Calculations on the (110) face of V₂Pt₃ (I4/mmm) (3.8 Å film) with HSE (remark: doubtful: it includes the strain energy of another functional's geometry) yield a specific surface energy of 2.6 J m-2.